First-principles data

At the r²SCAN level, tetragonal AuZn4 intermetallic in I4/m shows a theoretical density of 10.40 g/cm³, a decomposition energy ΔEd (compound minus competing phases) of 41 meV per atom, a cohesive energy (E_coh) of 1.96 eV/atom and a density of states at the Fermi energy of 0.23 per eV per atom. At the RPBE level, the (11-20) face of hexagonal LuCuSn intermetallic in P63mc (slab: large) shows a DFT (RPBE) adsorption energy for O* of -2.054 eV. At the r²SCAN level, a dilute Os solute in Co8Ir in I4/mmm shows an enthalpy of solution of Os of 0.85 eV, a heat of solution of osmium at its solubility limit of 0.99 eV and a ΔV per Os atom of -0.1 Å³. At the r²SCAN level, the (001) surface of SrSiP2 in C2/c shows a surface energy of 0.8 J/m2.